Simulation summary

crystal; space group; case; theory; result
tetragonal ZrO2; -; -2.4% biaxial strain in the (001) plane; CHGNet 0.3.0 (machine-learned potential); frequency of the lowest Γ-point optical mode (negative values denote imaginary frequencies) 117.2 cm-1
GeHf2N4; Pm; -; GLLB-SC; effective mass of electrons 0.43 mₑ
HgTiO3; R-3c; +2% uniaxial strain along [1-100], other dimensions held; PBEsol; "orientationally averaged effective hole mass (harmonic average) 3.759 mₑ; strain energy 4.234 meV atom⁻¹; longitudinal stress in uniaxial tension (+) or compression (−) 6.322 GPa"
beta-Si3N4; P63/m; at 15 GPa; r2SCAN; orientationally averaged effective hole mass (harmonic average) 0.985 mₑ